First-principles data

## CdCa2Ba (No. 63)
r2SCAN meta-GGA results
density ρ: 3.308 g cm⁻³
mean distance to the closest neighbouring atom: 3.374 angstrom
lattice constant a: 5.429 angstrom
b: 12.57 angstrom
unit-cell edge length c: 9.707 angstrom
⟨d⟩ from the Cd site to its 6 NNs: 3.387 angstrom

## InBa2P2 (No. 36), (001) in-plane biaxial strain of +1%
SevenNet-0 (machine-learned potential) results
remark: doubtful: it relaxed to a cell whose proportions differ from the given one's by over 8%
mean atomic volume: 32 Å³ per atom

## Ta2Pd4Ag3 (C2/m)
PET-OMat-S (machine-learned potential) results
bulk modulus B_0: 167 GPa

## Pd3Ni3V2 (No. 69)
MACE-MPA-0 (machine-learned potential) results
Voigt–Reuss–Hill shear modulus: 99.66 GPa
VRH-averaged elastic modulus E: 255.0 GPa
Poisson's ratio ν_H in the Hill approximation: 0.279
longitudinal wave velocity of the polycrystalline aggregate: 5.901 km s⁻¹
aggregate shear-wave velocity V_S: 3.265 km s⁻¹
θ_D from the mean sound velocity: 457.6 K